r²SCAN predicts that tetragonal AlGa2Zr5 (space group I4/mcm) has a distance between nearest gallium atoms of 2.62 Å, a first-neighbor distance r(Zr–Ga) of 2.82 Å and a first-neighbor distance r(Zr–Al) of 2.98 Å.

r2SCAN+U gives monoclinic Cl8Na2SnU (space group P2/m) a saturation magnetization of 0.066 T.

r²SCAN gives monoclinic AgLa8Sn2 (space group C2/m) a N(EF) of 1.04 per eV per atom.

r2SCAN+U gives triclinic Cl10Ni15O34Te12 (space group P-1) a first-neighbor distance r(Te–O) of 1.87 Å, a first-neighbor distance r(Ni–O) of 1.98 Å and a first-neighbor distance r(Ni–Cl) of 2.34 Å.

r²SCAN gives Ca3In2Si4 (space group C2/m) a plasma energy of 1.98 eV, an rms Fermi velocity ⟨v_F²⟩^(1/2) of 4.47 ×10⁵ m/s, a product of electrical resistivity ρ and carrier mean free path λ of 61.5 ×10⁻¹⁶ Ω m², a smallest principal plasma frequency of 1.10 eV, an ωp,max of 2.48 eV and a ρ0λ along the best axis of 43.1 ×10⁻¹⁶ Ω m².

r2SCAN+rVV10 gives rhombohedral K2Pd2Tl (space group R-3m) a number of 6p electrons per thallium atom in filled states of 2.1 and a DOS-weighted average of E − EF over occupied Tl 6p states of -2.42 eV.

r2SCAN+rVV10 predicts that Ta6TeSe2 (space group C2/m) has a plasma energy of 1.88 eV, an rms Fermi velocity ⟨v_F²⟩^(1/2) of 1.94 ×10⁵ m/s, a product of electrical resistivity ρ and carrier mean free path λ of 31.2 ×10⁻¹⁶ Ω m², a smallest principal plasma frequency of 1.56 eV, an ωp,max of 2.04 eV and a ρ0λ along the best axis of 27.2 ×10⁻¹⁶ Ω m².

r2SCAN+U gives orthorhombic AgF4Fe (space group Cmcm) a maximum integrated spin magnetization within an atomic sphere of 4.03 μ_B and an E(best non-AM order) − E(best AM order) of -54 meV per magnetic atom.

r2SCAN shifted to the HSE06 gap predicts that cubic Cu3Dy3Sb4 (space group I-43d) has an absorption coefficient at 589 nm from direct transitions of 57 per μm and a limiting efficiency of a 0.5-micrometre-thick solar cell based on the direct absorption spectrum of 16.9 %.

r²SCAN gives orthorhombic Ca2Mg3Sn4 (space group Cmce) a worst-axis resistivity scaling figure of merit ρ0 × λ of 29.0 ×10⁻¹⁶ Ω m².

r2SCAN+U+rVV10 gives monoclinic Br4CuKNa (space group P21/m) a mean local plus induced spin moment per Cu atom of 1 μ_B.

r2SCAN+rVV10 predicts that rhombohedral O8PbSe2Tl2 (space group R-3m) has a shear elastic modulus of 14.1 GPa, a tensile modulus of 38.5 GPa, a Poisson's ratio (μ) of 0.36, a calculated density of 7.21 g/cm³, a bulk modulus −V(∂P/∂V) of 47.1 GPa and a universal anisotropy of 0.39.

r²SCAN gives hexagonal Ge2RuSc6 (space group P-62m) a calculated band gap of 0.0 eV.

r2SCAN+rVV10 gives triclinic C10H6Cl3NO2S (space group P-1) an abs(CQ) for S of 33.0 MHz and a highest ν_NQR(S) of 16.9 MHz.

r²SCAN predicts that monoclinic Ag2AuCa6N (space group P21/c) has a first-neighbor distance r(Ca–N) of 2.43 Å, a first-neighbor distance r(Ca–Au) of 2.91 Å and a first-neighbor distance r(Ca–Ag) of 3.06 Å.

r2SCAN+rVV10 predicts that monoclinic GaI4KTl2 (space group P2/m) has a number of 3p electrons per potassium atom in filled states of 6.0, an occupied K 3p band center relative to the valence band maximum of -13.44 eV, a number of 6s electrons per thallium atom in filled states of 2.0, an occupied Tl 6s band center relative to the valence band maximum of -4.42 eV, a number of 6p electrons per thallium atom in filled states of 0.9 and a number of 4s electrons per gallium atom in filled states of 2.0.

r²SCAN predicts that rhombohedral Ag8F6Se (space group R-3) has an E_form of -1.0 eV atom⁻¹.

r²SCAN gives tetragonal ordered RbMg0.5Zn0.5F3 (space group P4/mmm) a calculated band gap of 6.0 eV.

r²SCAN gives Ba5PtAg2O (space group Cmc21) a plasma energy of 1.56 eV, an rms Fermi velocity ⟨v_F²⟩^(1/2) of 2.50 ×10⁵ m/s, a product of electrical resistivity ρ and carrier mean free path λ of 54.7 ×10⁻¹⁶ Ω m², a smallest principal plasma frequency of 1.41 eV, an ωp,max of 1.64 eV and a ρ0λ along the best axis of 50.8 ×10⁻¹⁶ Ω m².

r2SCAN+rVV10 predicts that monoclinic silver antimony sulfide (space group P21/m) has an electron band mass of 0.34 m0.

r2SCAN+rVV10 gives rhombohedral HSeTeV (space group R3m) a calculated band gap of 0.8 eV.

r²SCAN predicts that orthorhombic B4FeLu (space group Pbam) has an average QTAIM atomic volume of Lu of 11.7 Å³, an average QTAIM atomic volume of Fe of 9.5 Å³ and an average QTAIM atomic volume of B of 8.4 Å³.

r²SCAN predicts that TiTa6Ru2 (space group C2/m) has a worst-axis resistivity scaling figure of merit ρ0 × λ of 15.4 ×10⁻¹⁶ Ω m².

r²SCAN predicts that orthorhombic AuSr2Zn3 (space group Fmmm) has a Sr 4d partial density of states at the Fermi level per eV per Sr atom of 0.77, an Au 5d partial density of states at the Fermi level per eV per Au atom of 0.047 and a Zn 3d partial density of states at the Fermi level per eV per Zn atom of 0.006.